{"formula": "Ga2AsPS6Se2", "sg": "P1", "xc": "r2SCAN meta-GGA", "mean electronic relative permittivity": 5.619, "long-wavelength refractive index (mean over directions)": 2.370}
{"formula": "Sr2MgAs2", "sg": "Cmc21", "xc": "DFT (PBEsol)", "remark": "doubtful", "mean electronic relative permittivity": 8.857, "long-wavelength refractive index (mean over directions)": 2.976}
{"formula": "HgGa4P4Se", "sg": "R3m", "xc": "DFT (PBEsol)", "remark": "doubtful", "mean electronic relative permittivity": 11.37, "mean lattice thermal conductivity at 300 K [W/(m K)]": 3.587, "lattice thermal conductivity across the c axis at 300 K [W/(m K)]": 4.950, "lattice thermal conductivity along the c axis at 300 K [W/(m K)]": 0.862, "mean lattice thermal conductivity at 300 K with a single isotope of each element [W/(m K)]": 3.700, "long-wavelength refractive index (mean over directions)": 3.373}
{"formula": "K2NaH2F", "sg": "Cm", "case": "+1.2% biaxial strain in the (001) plane", "xc": "r2SCAN+D3(BJ)", "mean electronic relative permittivity": 2.415, "long-wavelength refractive index (mean over directions)": 1.554}
{"formula": "Rb2SrMgBi2", "sg": "P-4m2", "xc": "DFT (PBEsol)", "remark": "doubtful", "mean electronic relative permittivity": 8.698, "long-wavelength refractive index (mean over directions)": 2.949}
{"formula": "ZnAlSbTe", "sg": "R3m", "case": "uniaxial strain ε = -1% along [1-100]", "xc": "DFT (PBEsol)", "remark": "doubtful", "mean electronic relative permittivity": 10.49, "long-wavelength refractive index (mean over directions)": 3.239}
{"formula": "In2S2Se", "sg": "I41md", "xc": "DFT (PBEsol)", "mean electronic relative permittivity": 5.213, "long-wavelength refractive index (mean over directions)": 2.283, "birefringence (extraordinary less ordinary index)": -0.074}
{"formula": "BaSrAlGa3O8", "sg": "P3", "xc": "r2SCAN+D4", "mean electronic relative permittivity": 3.171, "long-wavelength refractive index (mean over directions)": 1.781, "birefringence (extraordinary less ordinary index)": -0.052}
{"formula": "TlIn4Br5", "sg": "Immm", "xc": "r2SCAN meta-GGA", "mean electronic relative permittivity": 5.547, "long-wavelength refractive index (mean over directions)": 2.355}
{"formula": "Mg4GeSe3S2", "sg": "Cm", "xc": "r2SCAN meta-GGA", "mean electronic relative permittivity": 9.400, "long-wavelength refractive index (mean over directions)": 3.066}
{"formula": "scheelite-type ScVO4", "sg": "I41/a", "case": "+2% biaxial strain in the (110) plane, other dimensions held", "xc": "r2SCAN+D3(BJ)-ATM", "mean electronic relative permittivity": 5.460, "long-wavelength refractive index (mean over directions)": 2.337}
{"formula": "CsYIn2Br6", "sg": "R3", "xc": "r2SCAN meta-GGA", "mean electronic relative permittivity": 3.465, "long-wavelength refractive index (mean over directions)": 1.861}
{"formula": "ordered Cd0.5Zn0.5S0.5Se0.5", "sg": "P-4m2", "xc": "r2SCAN+D4", "mean electronic relative permittivity": 6.015, "long-wavelength refractive index (mean over directions)": 2.453}
{"formula": "ordered BeZnTe0.5S1.5", "sg": "Pm", "xc": "SG4", "mean electronic relative permittivity": 6.492, "long-wavelength refractive index (mean over directions)": 2.548}
{"formula": "Na2AcYTe2S2", "sg": "P2/m", "xc": "r2SCAN meta-GGA", "mean electronic relative permittivity": 5.251, "long-wavelength refractive index (mean over directions)": 2.292}
{"formula": "Li2TiN2", "sg": "P-3m1", "xc": "r2SCAN+D3(BJ)-ATM", "remark": "doubtful", "mean electronic relative permittivity": 8.818, "long-wavelength refractive index (mean over directions)": 2.970}
{"formula": "isokite (CaMgPO4F)", "case": "applied [100]–[010] shear of +3.38%", "xc": "r2SCAN+D4", "mean electronic relative permittivity": 2.623, "long-wavelength refractive index (mean over directions)": 1.619, "measured": "unstrained CaMgPO4F (isokite, C2/c): refractive index 1.594 (at 589 nm, monoclinic)"}
{"formula": "GaSiO3", "sg": "P-31m", "xc": "r2SCAN+D3(BJ)-ATM", "mean electronic relative permittivity": 3.295, "long-wavelength refractive index (mean over directions)": 1.815, "birefringence (extraordinary less ordinary index)": 0.064}
{"formula": "CuGaC4PN3", "sg": "R3m", "xc": "GAM", "mean electronic relative permittivity": 2.859, "long-wavelength refractive index (mean over directions)": 1.691, "birefringence (extraordinary less ordinary index)": 0.231}
{"formula": "ZnCdSn3O8", "sg": "Cm", "case": "uniaxial strain ε = +1% along [010]", "xc": "DFT (PBEsol)", "remark": "doubtful", "mean electronic relative permittivity": 4.485, "long-wavelength refractive index (mean over directions)": 2.118}
{"formula": "CsNaPdH2", "sg": "I4mm", "xc": "r2SCAN meta-GGA", "remark": "doubtful: two programs disagree under PBEsol", "mean electronic relative permittivity": 6.508, "long-wavelength refractive index (mean over directions)": 2.551}
{"formula": "NaBrF2", "sg": "P63/mmc", "case": "8 GPa", "xc": "DFT (PBEsol)", "remark": "doubtful", "mean electronic relative permittivity": 2.699, "long-wavelength refractive index (mean over directions)": 1.643}
{"formula": "Ca3Mg3N4", "sg": "C2", "xc": "HLE16", "mean electronic relative permittivity": 5.549, "long-wavelength refractive index (mean over directions)": 2.356}
{"formula": "RaMg2TeS2", "sg": "Immm", "xc": "DFT (PBEsol)", "remark": "doubtful", "mean electronic relative permittivity": 5.965, "long-wavelength refractive index (mean over directions)": 2.442}
{"formula": "Li2GeSe2Te", "sg": "Imm2", "case": "+3% biaxial strain in the (001) plane, other dimensions held", "xc": "DFT (PBEsol)", "remark": "doubtful", "mean electronic relative permittivity": 6.763, "long-wavelength refractive index (mean over directions)": 2.601}
{"formula": "Sb2SiO5", "sg": "Cmc21", "xc": "DFT (PBEsol)", "mean electronic relative permittivity": 4.834, "long-wavelength refractive index (mean over directions)": 2.199}
{"formula": "two-layer pseudowollastonite (calcium metasilicate)", "sg": "C2/c", "case": "uniaxial strain ε = +1.2% along [001]", "xc": "r2SCAN+D3(BJ)-ATM", "mean electronic relative permittivity": 2.717, "long-wavelength refractive index (mean over directions)": 1.648, "measured": "unstrained CaSiO3 (pseudowollastonite, C2/c): refractive index 1.611 (at 589 nm)"}
{"formula": "ZnInGaSe3Te", "sg": "P1", "xc": "SOGGA", "remark": "doubtful", "mean electronic relative permittivity": 8.386, "long-wavelength refractive index (mean over directions)": 2.896}
{"formula": "LiICl2", "sg": "P63/mmc", "xc": "PBEsol+D4", "remark": "doubtful", "mean electronic relative permittivity": 4.204, "long-wavelength refractive index (mean over directions)": 2.050}
{"formula": "TlCdAsCl6", "sg": "P312", "case": "on the lattice of TlCdSbCl6", "xc": "r2SCAN meta-GGA", "mean electronic relative permittivity": 3.516, "long-wavelength refractive index (mean over directions)": 1.875, "birefringence (extraordinary less ordinary index)": -0.106}
{"formula": "AlInWO6", "sg": "P312", "case": "-2% biaxial strain in the (10-10) plane", "xc": "r2SCAN+D3(BJ)", "mean electronic relative permittivity": 5.207, "long-wavelength refractive index (mean over directions)": 2.282}
{"formula": "Mg2AgInSe4", "sg": "I-42m", "case": "+1.5% biaxial strain parallel to (100), zero out-of-plane strain", "xc": "DFT (PBEsol)", "remark": "doubtful", "mean electronic relative permittivity": 6.755, "long-wavelength refractive index (mean over directions)": 2.599}